HCl/a-InGaZnO<sub>4</sub> (coverage 3.4 nm⁻², clean starting surface), removal of one surface atom as ZnCl2(g), in-plane supercell area: 1.16 nm2 by RPBE//r²SCAN+rVV10 (remark: not checked against measurements; a rebuilt layer, which a real surface needn't reach; an upper bound; one patch of a glass that a learned potential made) => removal energy (at the easiest site found, with any ligands taken from the surface) 2.45 eV